{"compound": "In8CuAgNi2", "space_group": "P422", "system": "(1 1 0) facet, 13.9-Å-thick slab", "method": "HISS", "work function [eV]": 4.58}
{"compound": "TaYSrBaO6", "space_group": "I-4", "method": "PBEsol", "mean electronic dielectric constant ε∞": 4.588, "polarization-averaged long-wavelength refractive index": 2.142, "ne − no": 0.031}
{"compound": "Bi2Sc3ZrLa4Sb2", "space_group": "C2", "method": "r2SCAN", "avg. distance from Sc to its 12 NNs [Å]": 3.350, "avg. distance from Zr to its 12 NNs [Å]": 3.349}
{"compound": "SnAu2BaS4", "space_group": "I222", "method": "HSE06", "hole eff. mass (directional harmonic avg.) [m0]": 0.598}
{"compound": "Zr3Sb4", "space_group": "I4/mmm", "system": "Si substituting for Sb (next to 4 Sb and 6 Zr), 12.5% Si", "method": "vdW-DF2", "density of states N(E) averaged over approximately EF ± 0.4 eV [states/eV per atom]": 0.668}
{"compound": "WTa2Ge6", "space_group": "C222", "method": "PBEsol", "remark": "without LO-TO splitting", "top zone-centre optical mode [1/cm]": 259}
{"compound": "Au3Pd", "space_group": "Pmm2", "method": "r2SCAN+D3(BJ)", "density of states N(E) averaged over approximately EF ± 0.4 eV [states/eV per atom]": 0.334}
{"compound": "MgRh2Si", "space_group": "P4/mmm", "system": "Zn substituting for Mg, 1 in 8", "method": "r2SCAN+SOC", "density of states N(E) averaged over approximately EF ± 0.4 eV [states/eV per atom]": 0.329}
{"compound": "Rh3W", "space_group": "Pmmn", "system": "(1 0 0) facet, 8.6-Å-thick slab", "method": "HSE06", "remark": "doubtful: it includes the strain energy of another functional's geometry", "E_surf [J/m²]": 2.73}
{"compound": "RuRb2Cl5Br", "space_group": "I4mm", "method": "PBEsol", "C13 [GPa]": 10.75, "C33 [GPa]": 19.94, "C44 [GPa]": 8.87, "maximum spin magnetic moment on a single atom [μ_B]": 1.306, "Hill-averaged Poisson ratio": 0.285, "speed of sound (longitudinal, polycrystalline) [km s⁻¹]": 2.549}
{"compound": "Al2PrSi2", "space_group": "P-3m1", "system": "(10-11) facet, 6.4-Å-thick slab", "method": "BEEF-vdW", "work function [eV]": 3.86}
{"compound": "NiKCs2F6", "space_group": "Fm-3m", "system": "rubidium substitutional on cesium (Rb_Cs), substituted fraction x = 1/8", "method": "PBEsol+DMFT", "maximum long-time d-shell magnetic moment in the paramagnetic phase [μ_B]": 2.817, "max. d-shell μ_inst [μ_B]": 2.845}
{"compound": "SnPbSSe", "space_group": "P21/m", "system": "tellurium substitutional on selenium (Te_Se), substituted fraction x = 1/8", "method": "r2SCAN", "remark": "doubtful: the cells may differ in a second way, such as a distortion that only some of them made, so their differences needn't come from the stated change", "ΔE_sub [eV]": 0.43}
{"compound": "Fe2Al", "space_group": "I4/mmm", "system": "(100) surface, 4.3 Å film", "method": "MEAM (force field)", "E_surf [J/m²]": 2.19}
{"compound": "Cu3Pt6W2Mo", "space_group": "Cmmm", "method": "r2SCAN+SOC", "remark": "doubtful: it includes the strain energy of another functional's geometry", "formation energy from the elements [eV per atom]": -0.26}
{"compound": "SnFeAg2S4", "space_group": "Pmn21", "method": "PET-OMat-S (machine-learned potential)", "remark": "not the ground state", "G_VRH [GPa]": 15.57, "Young's modulus E in the Hill approximation [GPa]": 42.74, "ω_max(Γ) of the simulation cell [1/cm]": 311.6, "Hill-averaged Poisson ratio": 0.372, "speed of sound (longitudinal, polycrystalline) [km s⁻¹]": 4.058, "polycrystalline transverse sound velocity [km s⁻¹]": 1.831}
{"compound": "A15 SnMo3", "space_group": "Pm-3n", "system": "zirconium substitutional on molybdenum (Zr_Mo), substituted fraction x = 1/24", "method": "r2SCAN", "ΔE_sub [eV]": -0.77}
{"compound": "grattarolaite (Fe3PO7)", "space_group": "R3m", "system": "F substituting for O (3-fold site), 7.14% F", "method": "PBEsol", "remark": "not the ground state; doubtful", "calculated highest occupied to lowest unoccupied eigenvalue gap [eV]": 0.000}
{"compound": "ZrTeSe4", "space_group": "P2/m", "method": "rev-vdW-DF2", "K0 [GPa]": 32}
{"compound": "VHfS2TeSe", "system": "2D form", "method": "r2SCAN+rVV10", "magnetic moment per atom [μ_B/atom]": 0.20}
{"compound": "Ge3Si2C3", "space_group": "Fmm2", "system": "neutral germanium-on-carbon antisite (Ge_C) (site 2 of 2), 40-atom cell, chemical potentials of the pure elements", "method": "PBEsol", "formation enthalpy [eV]": 0.21}
{"compound": "Zn3HgS4", "space_group": "R3m", "system": "neutral zinc-site vacancy (V_Zn) (site 6 of 6), 48 atoms per supercell", "method": "r2SCAN", "remark": "doubtful: the moment doesn't fit the electron count, so bands are partly filled on this k-mesh", "net spin magnetisation per cell [μ_B]": 0.777, "maximum spin magnetic moment on a single atom [μ_B]": 0.103}
{"compound": "cubic In2Ge2O7", "system": "hydrogen substitutional on oxygen (H_O) (4-fold site), substituted fraction x = 1/28", "method": "HSE06", "calculated largest gap near EF [eV]": 3.391, "calculated highest occupied to lowest unoccupied eigenvalue gap [eV]": 0.000, "measured": "undoped In2Ge2O7 (C2/m): band gap 4.43 eV"}
{"compound": "MgRh2In", "space_group": "Fm-3m", "system": "(110) surface, 4.4 Å film", "method": "r2SCAN", "work function [eV]": 4.30}